## one Xe atom on free-standing monolayer h-BN with a 13-atom hole (the three rings about one B) whose 9 rim atoms each carry one H
r²SCAN+rVV10 results
ΔE_ZPE from the free gas to the transition state for permeation: 0.008 eV

## single HF molecule on ideal (defect-free) free-standing 2D InSe monolayer
r²SCAN+rVV10 results
remark: bonds of the sheet break open; the molecule splits and forms again on the way
ΔE_ZPE from the free gas to the transition state for permeation: -0.029 eV

## one He atom on free-standing monolayer 1H-MoS2 with a hole of one ring (three Mo and three S columns)
r²SCAN+rVV10 results
remark: the empty sheet may be in a higher spin state
ΔE_ZPE from the free gas to the transition state for permeation: 0.018 eV